ScYN2 (#164) / DFT-r2SCAN / theoretical bandgap 0.39 eV
PdGeS4 (#2) / r2SCAN+D3(BJ) / theoretical bandgap 0.68 eV
La2Pt2SbAs (C2/m) / MS0 / average DOS within approximately ±0.4 eV of the Fermi level 0.374 states/eV per atom
Zr4CdSiC2 (#187) / DFT-PBEsol / average DOS within approximately ±0.2 eV of the Fermi level 0.532 states/eV per atom / Voigt–Reuss–Hill shear modulus 64.61 GPa / E_Hill 166.8 GPa / C11 239.4 GPa / C12 88.08 GPa / C13 79.07 GPa